Relaxed structures from a DFT study of these cases:
- a Si dangling bond (backed by three C) with N in place of the Si near the interface of SiO2 on the polar faces of 4H-SiC (model 3)
- a Si dangling bond (backed by three C) near the interface of SiO2 on the polar faces of 4H-SiC (model 3)

They can include metastable forms and reference structures, such as a clean host or a free molecule. Learned potentials proposed many of the starting structures, and made any amorphous part.

A periodic cell (C91H7NO62Si118, charge -4), relaxed in r2SCAN:
279
Lattice="11.0972 0 0 -0.4268 11.089 0 -0.2774 0.1456 26.3739" pbc="T T T"
C 4.106 4.496 0.593
C 3.258 7.48 0.565
C 0.02 0.048 0.734
C 8.014 0.784 0.657
C 5.005 1.521 0.685
C 1.943 2.187 0.729
C 10.114 3.007 0.715
C 7.11 3.759 0.67
C 1.138 5.219 0.721
C 5.493 9.634 0.659
C 9.278 5.962 0.783
C 6.293 6.708 0.753
C 0.316 8.171 0.781
C 8.491 8.983 0.823
C 2.401 10.408 0.817
Si 3.694 2.753 1.222
Si 9.753 1.262 1.271
Si 6.719 2.011 1.318
Si 0.714 3.499 1.331
Si 8.834 4.233 1.324
Si 5.829 4.985 1.31
Si 2.849 5.738 1.259
Si 8.01 7.198 1.342
Si 4.99 7.94 1.3
Si 4.18 10.874 1.282
Si -0.117 6.449 1.365
Si 2.024 8.653 1.368
Si 10.215 9.444 1.408
Si 7.148 10.189 1.371
Si 1.612 0.546 1.606
C 3.723 2.759 3.146
C 9.727 1.271 3.192
C 6.726 2.018 3.193
C 0.746 3.494 3.218
C 8.852 4.232 3.207
C 5.857 4.975 3.189
C 2.883 5.729 3.167
C -0.099 6.454 3.241
C 8.017 7.21 3.221
C 5.014 7.938 3.195
C 2.04 8.661 3.247
C 7.163 10.158 3.239
C 4.164 10.884 3.186
C 10.176 9.422 3.274
C 1.615 0.541 3.392
Si 6.296 0.301 3.831
Si 8.438 2.509 3.826
Si 5.444 3.248 3.818
Si 2.466 3.997 3.813
Si 10.566 4.73 3.846
Si 7.578 5.466 3.833
Si 4.593 6.212 3.823
Si 6.731 8.427 3.849
Si 3.746 9.169 3.843
Si 3.358 1.047 3.876
Si 0.316 1.789 3.896
Si 1.614 6.942 3.857
Si 9.73 7.692 3.874
Si 0.778 9.883 3.934
Si 8.881 10.646 3.866
C 6.331 0.296 5.732
C 8.469 2.511 5.728
C 5.475 3.26 5.718
C 2.494 4 5.722
C 10.604 4.736 5.744
C 7.612 5.478 5.729
C 4.62 6.217 5.722
C 6.755 8.429 5.741
C 3.772 9.172 5.745
C 3.357 1.046 5.762
C 0.351 1.786 5.776
C 1.644 6.948 5.753
C 9.75 7.694 5.763
C 0.791 9.9 5.807
C 8.899 10.649 5.759
Si 6.751 2.025 6.347
Si 1.638 0.551 6.403
Si 9.742 1.284 6.381
Si 3.771 2.775 6.369
Si 0.788 3.51 6.38
Si 8.893 4.242 6.355
Si 5.897 4.985 6.351
Si 2.921 5.719 6.373
Si -0.065 6.462 6.385
Si 8.037 7.2 6.371
Si 5.044 7.935 6.37
Si 2.071 8.667 6.406
Si 10.171 9.414 6.409
Si 7.182 10.151 6.368
Si 4.198 10.894 6.377
C 6.738 2.021 8.23
C 8.894 4.245 8.234
C 5.884 4.988 8.239
C 1.62 0.547 8.297
C 9.734 1.277 8.257
C 3.751 2.771 8.255
C 0.783 3.504 8.266
C 2.909 5.72 8.263
C -0.064 6.466 8.269
C 8.035 7.2 8.251
C 5.03 7.93 8.261
C 2.056 8.667 8.294
C 10.164 9.413 8.296
C 7.17 10.143 8.254
C 4.177 10.89 8.26
Si 7.178 3.757 8.838
Si 11.002 0.049 8.938
Si 8.023 0.785 8.864
Si 5.022 1.534 8.873
Si 2.057 2.274 8.927
Si 10.167 3.001 8.88
Si 4.178 4.488 8.901
Si 1.207 5.228 8.916
Si 9.327 5.978 8.888
Si 6.331 6.715 8.885
Si 3.328 7.433 8.935
Si 8.457 8.917 8.918
Si 5.458 9.655 8.886
Si 2.471 10.394 8.918
Si 0.348 8.185 8.953
C 8.009 0.782 10.73
C 7.181 3.764 10.7
C 5.007 1.533 10.757
C 2.056 2.269 10.835
C 10.165 2.991 10.756
C 4.177 4.486 10.799
C 1.205 5.224 10.79
C 9.346 5.989 10.757
C 6.344 6.725 10.763
C 3.318 7.428 10.846
C 8.45 8.922 10.814
C 5.443 9.651 10.766
C 2.457 10.395 10.81
C 10.553 11.14 10.845
C 0.343 8.201 10.855
Si 6.734 2.037 11.287
Si 8.906 4.263 11.317
Si 5.908 5.002 11.332
Si 1.596 0.535 11.447
Si 9.674 1.291 11.44
Si 0.76 3.513 11.422
Si 5.046 7.925 11.428
Si 7.147 10.156 11.386
Si 4.17 10.888 11.39
Si 3.774 2.774 11.477
Si 2.886 5.693 11.494
Si -0.057 6.471 11.523
Si 8.072 7.185 11.456
Si 2.046 8.681 11.503
Si 10.132 9.404 11.532
C 6.724 2.045 13.097
C 8.945 4.271 13.133
C 5.932 5.046 13.152
C 7.082 10.198 13.239
C 1.556 0.521 13.334
C 0.733 3.483 13.303
C 0.055 6.413 13.322
C 5.065 7.922 13.299
C 4.166 10.894 13.271
C 9.603 1.305 13.361
C 8.149 7.272 13.351
C 2.079 8.703 13.436
C 3.802 2.773 13.456
C 2.928 5.67 13.455
C 9.986 9.363 13.47
Si 6.287 0.385 13.749
Si 0.229 1.775 13.837
Si 3.323 1.004 13.906
Si 8.313 2.684 13.854
Si 5.69 3.351 13.91
Si 10.568 4.822 13.852
Si 7.647 5.346 13.916
Si 4.678 6.181 13.87
Si 6.867 8.446 13.878
Si 2.406 3.916 14.033
Si 1.618 6.958 13.998
Si 3.846 9.159 13.957
Si 8.721 10.633 13.988
N 8.99 8.329 14.099
Si 0.717 9.879 14.074
C 7.219 3.753 15.124
O 6.363 0.591 15.382
O 3.375 0.827 15.538
O 0.099 1.845 15.462
O 10.266 4.827 15.514
O 4.868 5.961 15.501
O 6.667 8.284 15.5
O 4.172 9.164 15.615
O 8.398 10.764 15.637
O 2.07 3.624 15.693
O 1.784 7.153 15.672
O 0.966 10.192 15.735
H 7.235 3.738 16.209
Si 7.039 11.144 16.426
Si 1.021 2.635 16.51
Si 5.507 8.777 16.487
Si 2.351 0.135 16.571
Si 10.541 4.875 17.081
Si 4.71 6.08 17.08
Si 1.866 6.742 17.212
O 1.683 1.419 17.349
O 6.232 10.003 17.286
O 7.819 1.246 17.462
O 0.022 3.421 17.524
O 3.185 5.874 17.535
O 5.18 7.572 17.535
O 0.6 5.862 17.567
O 5.521 4.899 17.831
O 2.704 10.52 17.802
O 9.334 5.466 18.017
O 1.824 7.858 18.405
Si 7.556 1.675 18.962
O 7.022 3.197 19.082
Si 5.707 4.127 19.225
Si 9.632 6.249 19.422
O 10.501 7.639 19.436
Si 2.569 10.525 19.404
O 4.449 3.187 19.64
O 6.48 0.693 19.698
Si 0.912 8.207 19.7
O 8.959 1.575 19.776
O 1.149 9.823 19.839
O 3.823 9.618 19.916
O 8.175 6.646 19.995
O 3.059 0.931 20.056
O 5.947 5.237 20.378
O 10.417 5.165 20.361
O 5.909 7.9 20.493
Si 3.824 2.18 20.757
Si 6.774 6.565 20.784
Si 4.776 8.931 21.025
O 1.365 7.616 21.154
Si 6.247 0.607 21.311
Si 9.029 1.667 21.382
O 4.995 1.551 21.688
O 2.879 3.035 21.743
O 9.408 3.165 21.809
Si 10.337 4.481 21.82
O 5.556 10.163 21.755
O 10.094 0.627 21.99
O 7.575 1.24 21.981
O 3.829 8.086 22.011
O 2.773 5.677 22.066
Si 2.47 7.259 22.288
O 7.106 6.418 22.362
O 0.671 4.131 22.451
Si 2.276 4.243 22.631
O 9.611 5.539 22.775
O 8.72 9.615 23.246
Si 8.23 5.995 23.439
Si 9.475 11.039 23.447
O 2.016 7.593 23.833
O -0.153 11.011 24.102
O 2.691 4.182 24.198
O 8.663 7.274 24.301
O 8.989 0.826 24.431
Si 8.039 8.733 24.431
O 7.718 4.903 24.473
O 6.434 8.607 24.502
O 7.122 2.425 24.65
O 5.25 4.109 24.584
O 3.953 9.1 24.645
O 5.941 11.091 24.64
O 4.061 6.391 24.717
Si 3.902 4.815 25.121
Si 3.164 7.723 25.055
Si 7.564 0.985 25.197
Si 6.722 3.864 25.209
Si 5.368 9.663 25.198
Si 0.797 0.384 25.565
O 1.324 1.961 25.669
O 8.519 9.44 25.784
O 1.722 10.541 25.758
H 4.732 1.65 25.96
H 9.872 3.177 25.991
H 0.795 5.36 25.998
H 6.04 6.849 26.032
H 9.042 6.119 26.07
H 0.034 8.333 26.057

A periodic cell (C91H7NO62Si118, charge -3, net moment 1 μB), relaxed in r2SCAN:
279
Lattice="11.0972 0 0 -0.4268 11.089 0 -0.2774 0.1456 26.3739" pbc="T T T"
C 4.116 4.498 0.595
C 3.269 7.484 0.569
C 0.031 0.051 0.735
C 8.027 0.787 0.658
C 5.019 1.525 0.685
C 1.953 2.187 0.736
C 10.124 3.011 0.715
C 7.123 3.763 0.668
C 1.15 5.221 0.727
C 5.504 9.64 0.66
C 9.29 5.966 0.781
C 6.306 6.71 0.751
C 0.327 8.174 0.78
C 8.503 8.986 0.819
C 2.411 10.411 0.823
Si 3.707 2.753 1.225
Si 9.764 1.265 1.27
Si 6.731 2.017 1.313
Si 0.722 3.499 1.33
Si 8.844 4.238 1.319
Si 5.841 4.986 1.304
Si 2.86 5.741 1.26
Si 8.022 7.203 1.339
Si 5.003 7.943 1.296
Si 4.19 10.88 1.281
Si -0.107 6.453 1.363
Si 2.03 8.657 1.367
Si 10.225 9.446 1.405
Si 7.161 10.19 1.368
Si 1.621 0.546 1.609
C 3.724 2.759 3.148
C 9.73 1.271 3.19
C 6.728 2.019 3.19
C 0.749 3.495 3.218
C 8.855 4.233 3.204
C 5.859 4.976 3.184
C 2.886 5.728 3.167
C -0.096 6.456 3.24
C 8.019 7.211 3.219
C 5.014 7.938 3.19
C 2.042 8.662 3.247
C 7.167 10.158 3.235
C 4.168 10.885 3.187
C 10.18 9.423 3.273
C 1.617 0.541 3.395
Si 6.298 0.299 3.833
Si 8.438 2.508 3.826
Si 5.442 3.249 3.817
Si 2.464 3.997 3.818
Si 10.567 4.732 3.849
Si 7.579 5.467 3.832
Si 4.59 6.212 3.824
Si 6.73 8.427 3.847
Si 3.745 9.168 3.848
Si 3.354 1.044 3.88
Si 0.315 1.788 3.898
Si 1.614 6.942 3.861
Si 9.73 7.692 3.874
Si 0.776 9.882 3.938
Si 8.882 10.646 3.868
C 6.314 0.29 5.729
C 8.452 2.506 5.724
C 5.456 3.253 5.714
C 2.477 3.995 5.722
C 10.587 4.732 5.741
C 7.593 5.471 5.725
C 4.603 6.212 5.719
C 6.737 8.423 5.737
C 3.755 9.167 5.745
C 3.342 1.041 5.763
C 0.334 1.78 5.774
C 1.628 6.944 5.752
C 9.735 7.689 5.76
C 0.776 9.895 5.807
C 8.883 10.643 5.756
Si 6.736 2.019 6.347
Si 1.623 0.547 6.406
Si 9.727 1.279 6.383
Si 3.755 2.77 6.371
Si 0.772 3.506 6.382
Si 8.878 4.237 6.355
Si 5.881 4.981 6.352
Si 2.905 5.715 6.376
Si -0.079 6.457 6.387
Si 8.022 7.195 6.37
Si 5.029 7.93 6.373
Si 2.057 8.662 6.409
Si 10.157 9.409 6.412
Si 7.168 10.146 6.369
Si 4.184 10.889 6.38
C 6.731 2.018 8.225
C 8.886 4.242 8.229
C 5.878 4.985 8.234
C 8.028 7.198 8.245
C 7.164 10.14 8.25
C 1.613 0.545 8.294
C 9.727 1.274 8.253
C 3.744 2.769 8.251
C 0.775 3.501 8.263
C 2.903 5.718 8.26
C -0.071 6.464 8.266
C 5.023 7.927 8.257
C 2.049 8.665 8.292
C 10.156 9.41 8.293
C 4.171 10.887 8.258
Si 7.171 3.754 8.84
Si 8.018 0.782 8.864
Si 5.015 1.532 8.875
Si 2.05 2.272 8.929
Si 10.16 2.998 8.881
Si 4.171 4.486 8.902
Si 1.201 5.226 8.918
Si 9.32 5.975 8.889
Si 6.325 6.712 8.885
Si 3.321 7.431 8.937
Si 8.451 8.914 8.919
Si 5.452 9.652 8.888
Si 2.464 10.391 8.921
Si 10.568 11.135 8.94
Si 0.341 8.182 8.956
C 8.006 0.78 10.726
C 7.178 3.763 10.697
C 5.004 1.531 10.754
C 2.055 2.268 10.833
C 10.161 2.989 10.753
C 4.173 4.485 10.795
C 1.202 5.223 10.787
C 9.342 5.987 10.754
C 6.34 6.723 10.758
C 3.314 7.427 10.843
C 8.445 8.92 10.811
C 5.439 9.65 10.763
C 2.453 10.394 10.808
C 10.55 11.138 10.843
C 0.339 8.2 10.854
Si 6.731 2.035 11.286
Si 8.903 4.261 11.317
Si 5.904 5.001 11.33
Si 1.593 0.533 11.45
Si 9.67 1.29 11.44
Si 0.757 3.513 11.424
Si 5.042 7.923 11.429
Si 7.143 10.154 11.387
Si 4.166 10.886 11.391
Si 3.771 2.774 11.479
Si 2.882 5.692 11.496
Si -0.062 6.47 11.524
Si 8.068 7.182 11.456
Si 2.042 8.68 11.506
Si 10.128 9.403 11.534
C 6.719 2.043 13.093
C 8.94 4.269 13.131
C 5.926 5.045 13.148
C 7.077 10.198 13.236
C 1.55 0.52 13.332
C 0.727 3.482 13.3
C 0.051 6.412 13.32
C 8.144 7.267 13.347
C 5.061 7.92 13.296
C 4.161 10.893 13.268
C 9.599 1.305 13.357
C 2.075 8.702 13.433
C 3.798 2.772 13.454
C 2.923 5.669 13.451
C 9.978 9.36 13.47
Si 6.282 0.384 13.751
Si 0.224 1.775 13.838
Si 3.318 1.002 13.907
Si 8.307 2.682 13.851
Si 5.685 3.35 13.904
Si 10.562 4.821 13.854
Si 7.641 5.343 13.913
Si 4.674 6.18 13.871
Si 6.867 8.445 13.879
Si 2.401 3.915 14.034
Si 1.614 6.958 13.999
Si 3.842 9.157 13.957
Si 8.716 10.635 13.987
N 8.981 8.326 14.094
Si 0.713 9.877 14.078
C 7.21 3.751 15.12
O 6.362 0.594 15.381
O 3.371 0.825 15.537
O 0.092 1.847 15.46
O 10.254 4.825 15.512
O 4.866 5.955 15.499
O 6.662 8.281 15.499
O 4.17 9.165 15.611
O 8.393 10.762 15.633
O 2.065 3.623 15.689
O 1.784 7.156 15.668
O 0.965 10.191 15.734
H 7.228 3.736 16.205
Si 7.037 11.144 16.427
Si 1.016 2.635 16.51
Si 5.503 8.777 16.487
Si 2.349 0.134 16.574
Si 10.535 4.877 17.08
Si 4.705 6.077 17.08
Si 1.864 6.743 17.211
O 1.679 1.419 17.347
O 6.228 10.003 17.283
O 7.822 1.246 17.46
O 0.02 3.424 17.522
O 3.18 5.868 17.528
O 5.172 7.571 17.532
O 0.592 5.869 17.557
O 5.52 4.901 17.833
O 2.703 10.522 17.805
O 9.33 5.467 18.019
O 1.827 7.856 18.405
Si 7.562 1.677 18.961
O 7.024 3.197 19.079
Si 5.71 4.128 19.227
Si 9.635 6.25 19.423
O 10.504 7.64 19.438
Si 2.572 10.526 19.407
O 4.452 3.189 19.644
O 6.491 0.692 19.7
Si 0.915 8.208 19.7
O 8.965 1.582 19.774
O 1.154 9.822 19.844
O 3.828 9.619 19.918
O 8.18 6.648 20.003
O 3.065 0.931 20.062
O 5.954 5.235 20.383
O 10.424 5.166 20.361
O 5.909 7.898 20.498
Si 3.833 2.179 20.761
Si 6.777 6.565 20.785
Si 4.78 8.934 21.026
O 1.368 7.614 21.157
Si 6.257 0.606 21.311
Si 9.036 1.674 21.379
O 5.008 1.552 21.691
O 2.892 3.033 21.755
O 9.411 3.171 21.815
Si 10.345 4.483 21.817
O 5.563 10.163 21.76
O 10.11 0.641 21.991
O 7.588 1.233 21.986
O 3.832 8.095 22.022
O 2.783 5.681 22.079
Si 2.475 7.263 22.286
O 7.112 6.421 22.367
O 0.679 4.133 22.455
Si 2.283 4.244 22.631
O 9.624 5.543 22.778
O 8.737 9.627 23.249
Si 8.243 6.001 23.433
Si 9.492 11.051 23.442
O 2.024 7.594 23.84
O -0.135 11.022 24.103
O 2.697 4.186 24.206
O 8.675 7.278 24.302
O 9.013 0.831 24.444
Si 8.055 8.739 24.425
O 7.734 4.915 24.481
O 6.45 8.614 24.507
O 5.262 4.113 24.592
O 5.955 11.099 24.647
O 7.14 2.431 24.652
O 4.075 6.396 24.732
O 3.964 9.105 24.656
Si 3.173 7.727 25.048
Si 3.911 4.817 25.115
Si 7.582 0.99 25.192
Si 6.739 3.871 25.202
Si 5.383 9.67 25.192
Si 0.813 0.388 25.562
O 1.347 1.964 25.682
O 8.535 9.441 25.785
O 1.739 10.546 25.765
H 4.746 1.654 25.96
H 9.882 3.179 25.991
H 0.814 5.361 26.003
H 6.051 6.852 26.03
H 9.051 6.124 26.068
H 0.047 8.334 26.056

A periodic cell (C91H7NO62Si118, charge -2), relaxed in r2SCAN:
279
Lattice="11.0972 0 0 -0.4268 11.089 0 -0.2774 0.1456 26.3739" pbc="T T T"
C 4.114 4.496 0.596
C 3.265 7.484 0.578
C 0.029 0.051 0.736
C 8.024 0.788 0.661
C 5.02 1.525 0.686
C 1.95 2.183 0.74
C 10.121 3.011 0.716
C 7.126 3.763 0.667
C 1.145 5.219 0.731
C 6.304 6.708 0.746
C 5.502 9.645 0.665
C 9.289 5.965 0.778
C 0.324 8.171 0.778
C 8.502 8.983 0.807
C 2.407 10.409 0.829
Si 3.706 2.751 1.23
Si 9.764 1.263 1.271
Si 6.728 2.026 1.305
Si 0.717 3.496 1.33
Si 8.841 4.241 1.316
Si 5.841 4.981 1.3
Si 2.856 5.738 1.26
Si 8.021 7.202 1.335
Si 5.005 7.94 1.294
Si 4.18 10.884 1.276
Si -0.114 6.454 1.361
Si 2.019 8.657 1.368
Si 10.221 9.444 1.401
Si 7.167 10.183 1.363
Si 1.617 0.543 1.612
C 9.721 1.272 3.188
C 6.718 2.018 3.187
C 3.712 2.757 3.152
C 0.737 3.495 3.216
C 8.845 4.233 3.202
C 5.849 4.977 3.182
C 2.874 5.727 3.165
C -0.107 6.456 3.237
C 8.007 7.213 3.214
C 5 7.938 3.184
C 2.03 8.663 3.247
C 7.157 10.16 3.228
C 4.16 10.885 3.185
C 10.168 9.423 3.27
C 1.605 0.54 3.397
Si 6.292 0.294 3.847
Si 8.43 2.505 3.835
Si 5.427 3.251 3.817
Si 2.448 3.997 3.826
Si 7.567 5.471 3.834
Si 4.574 6.212 3.829
Si 6.715 8.429 3.845
Si 3.334 1.044 3.884
Si 0.302 1.79 3.906
Si 10.556 4.732 3.858
Si 1.601 6.941 3.868
Si 9.717 7.692 3.876
Si 3.733 9.166 3.857
Si 0.758 9.883 3.943
Si 8.87 10.649 3.871
C 6.292 0.288 5.731
C 8.428 2.504 5.724
C 5.432 3.248 5.707
C 2.452 3.995 5.722
C 10.563 4.734 5.742
C 7.568 5.468 5.72
C 4.577 6.212 5.716
C 6.712 8.423 5.728
C 3.731 9.17 5.741
C 3.319 1.04 5.762
C 0.311 1.783 5.777
C 1.602 6.947 5.751
C 9.71 7.69 5.756
C 0.751 9.897 5.807
C 8.86 10.642 5.754
Si 1.6 0.548 6.414
Si 9.704 1.277 6.391
Si 6.715 2.015 6.355
Si 3.731 2.768 6.374
Si 0.747 3.51 6.392
Si 8.854 4.236 6.361
Si 5.856 4.976 6.35
Si 2.877 5.717 6.379
Si -0.106 6.46 6.391
Si 7.998 7.194 6.37
Si 5.005 7.933 6.372
Si 2.034 8.666 6.412
Si 10.133 9.409 6.418
Si 7.148 10.141 6.377
Si 4.164 10.888 6.388
C 6.714 2.009 8.226
C 3.722 2.766 8.245
C 8.861 4.236 8.227
C 5.85 4.973 8.219
C 8 7.192 8.236
C 4.999 7.93 8.243
C 1.594 0.55 8.295
C 9.709 1.269 8.257
C 0.75 3.51 8.27
C 2.87 5.721 8.256
C -0.102 6.469 8.264
C 2.031 8.673 8.286
C 10.134 9.411 8.292
C 7.151 10.13 8.252
C 4.157 10.886 8.259
Si 7.145 3.746 8.842
Si 8.002 0.769 8.876
Si 4.995 1.532 8.881
Si 2.027 2.28 8.934
Si 10.136 2.993 8.889
Si 4.138 4.486 8.896
Si 1.166 5.239 8.927
Si 9.284 5.972 8.889
Si 6.292 6.701 8.871
Si 3.3 7.434 8.93
Si 0.323 8.191 8.943
Si 8.435 8.896 8.939
Si 5.44 9.648 8.895
Si 2.451 10.401 8.926
Si 10.553 11.131 8.951
C 7.998 0.752 10.739
C 7.148 3.746 10.694
C 9.305 5.971 10.745
C 6.295 6.699 10.716
C 4.988 1.536 10.754
C 2.027 2.292 10.831
C 10.136 2.975 10.758
C 4.119 4.49 10.773
C 1.155 5.249 10.814
C 3.293 7.433 10.822
C 0.348 8.21 10.831
C 8.455 8.876 10.829
C 5.442 9.641 10.771
C 2.454 10.416 10.807
C 10.552 11.13 10.855
Si 6.72 2.013 11.294
Si 8.871 4.243 11.317
Si 5.851 4.983 11.313
Si 0.718 3.532 11.43
Si 5.023 7.9 11.405
Si 7.166 10.105 11.405
Si 4.175 10.89 11.403
Si 1.598 0.561 11.463
Si 9.666 1.264 11.45
Si 3.746 2.785 11.477
Si 2.846 5.715 11.505
Si -0.114 6.508 11.473
Si 8.013 7.127 11.502
Si 2.058 8.702 11.496
Si 10.159 9.384 11.545
C 6.72 1.984 13.098
C 8.886 4.235 13.13
C 5.808 4.955 13.12
C 1.617 0.627 13.34
C 0.666 3.588 13.303
C 7.923 7.013 13.3
C 5.023 7.88 13.271
C 7.161 10.064 13.27
C 4.213 10.902 13.28
C 9.632 1.225 13.369
C 3.774 2.797 13.443
C 2.83 5.724 13.444
C -0.094 6.649 13.359
C 2.145 8.783 13.392
C 10.299 9.294 13.489
Si 6.362 0.309 13.769
Si 0.23 1.828 13.848
Si 7.508 5.297 13.823
Si 6.789 8.263 13.83
Si 3.369 1.047 13.914
Si 8.285 2.64 13.875
Si 5.638 3.292 13.89
Si 10.442 4.905 13.874
Si 4.599 6.139 13.853
Si 3.882 9.169 13.943
Si 2.368 3.973 14.025
Si 8.836 10.502 14.012
Si 1.541 7.151 14.059
Si 0.848 9.981 14.055
N -0.451 7.932 14.172
C 7.152 3.731 15.099
O 6.496 0.527 15.39
O 3.452 0.892 15.548
O 0.079 1.91 15.467
O 10.178 4.908 15.517
O 4.813 5.922 15.479
O 6.698 8.213 15.471
O 4.234 9.171 15.591
O 2.054 3.681 15.674
O 1.906 7.223 15.693
O 1.055 10.266 15.713
O 8.498 10.584 15.654
H 7.162 3.751 16.185
Si 7.149 11.037 16.438
Si 1.02 2.695 16.509
Si 5.548 8.728 16.468
Si 2.413 0.208 16.575
Si 10.515 4.949 17.078
Si 4.685 6.042 17.064
Si 1.894 6.779 17.226
O 1.712 1.487 17.331
O 6.31 9.917 17.287
O 7.955 1.138 17.463
O 0.027 3.503 17.508
O 0.564 5.968 17.496
O 5.175 7.532 17.505
O 3.169 5.847 17.559
O 5.519 4.869 17.796
O 2.736 10.578 17.814
O 9.326 5.511 18.047
O 1.874 7.868 18.443
Si 7.622 1.641 18.929
O 7.052 3.152 18.976
Si 5.754 4.096 19.179
Si 9.651 6.297 19.442
O 10.528 7.678 19.443
Si 2.595 10.551 19.414
O 4.497 3.176 19.638
O 6.547 0.672 19.687
Si 0.937 8.237 19.712
O 9.008 1.6 19.777
O 1.177 9.849 19.849
O 3.848 9.637 19.926
O 8.211 6.711 20.041
O 3.077 0.95 20.081
O 6.04 5.196 20.335
O 10.443 5.205 20.372
O 5.883 7.859 20.51
Si 3.872 2.186 20.762
Si 6.793 6.551 20.78
Si 4.79 8.936 21.031
O 1.369 7.641 21.177
Si 6.297 0.597 21.294
Si 9.062 1.693 21.377
O 5.047 1.54 21.68
O 2.95 3.058 21.763
O 9.427 3.192 21.817
Si 10.368 4.501 21.816
O 5.607 10.153 21.753
O 10.137 0.666 22.003
O 7.619 1.234 21.984
O 3.829 8.135 22.05
O 2.803 5.706 22.093
Si 2.479 7.286 22.293
O 0.706 4.137 22.44
O 7.11 6.385 22.369
Si 2.307 4.259 22.62
O 9.652 5.549 22.799
O 8.732 9.642 23.247
Si 8.256 5.996 23.428
Si 9.497 11.061 23.439
O 2.019 7.599 23.856
O -0.132 11.013 24.11
O 2.704 4.195 24.207
O 8.667 7.283 24.299
Si 8.053 8.744 24.413
O 9.027 0.836 24.46
O 7.76 4.917 24.496
O 6.447 8.619 24.511
O 5.274 4.131 24.6
O 7.14 2.432 24.654
O 3.958 9.114 24.679
O 5.959 11.104 24.656
O 4.08 6.408 24.752
Si 3.167 7.733 25.049
Si 3.915 4.825 25.108
Si 7.589 0.994 25.186
Si 6.752 3.878 25.194
Si 5.382 9.676 25.188
Si 0.815 0.389 25.56
O 1.355 1.964 25.69
O 8.534 9.441 25.78
O 1.74 10.546 25.775
H 4.749 1.653 25.961
H 9.877 3.179 25.992
H 0.815 5.358 26.006
H 6.045 6.85 26.025
H 9.048 6.123 26.064
H 0.045 8.329 26.054
